crystal  symmetry  method  result
Co4NiPt  #11  r2SCAN  largest atomic magnetic moment 2.07 Bohr magnetons; magnitude of the spin polarisation of the Fermi-level density of states 51 %; energy by which FM order is favored over the best competing order 90 meV per magnetic atom
LiFeF6  R-3  PBE+U  largest atomic magnetic moment 2.40 Bohr magnetons; J_s 0.00 T; energy by which FM order is favored over the best competing order -1 meV per magnetic atom
Rb2MnTe2  Ibam  PBE  largest atomic magnetic moment 4.08 Bohr magnetons; J_s 0.00 T; energy by which FM order is favored over the best competing order -169 meV per magnetic atom
LuCmO3  #8  r2SCAN  largest atomic magnetic moment 6.34 Bohr magnetons; J_s 0.00 T; energy by which FM order is favored over the best competing order -20 meV per magnetic atom
MnNiAs  #62  r2SCAN  largest atomic magnetic moment 3.92 Bohr magnetons; J_s 1.12 T; magnitude of the spin polarisation of the Fermi-level density of states 78 %; energy by which FM order is favored over the best competing order 18 meV per magnetic atom
Gd2GeMoO8  #82  r2SCAN  largest atomic magnetic moment 6.89 Bohr magnetons; J_s 0.00 T; energy by which FM order is favored over the best competing order -1 meV per magnetic atom
GdRuO3  #62  r2SCAN  largest atomic magnetic moment 6.84 Bohr magnetons; J_s 1.19 T; magnitude of the spin polarisation of the Fermi-level density of states 100 %; energy by which FM order is favored over the best competing order -9 meV per magnetic atom
LiCuMnS2  #49  r2SCAN  largest atomic magnetic moment 3.98 Bohr magnetons; J_s 0.00 T; energy by which FM order is favored over the best competing order -246 meV per magnetic atom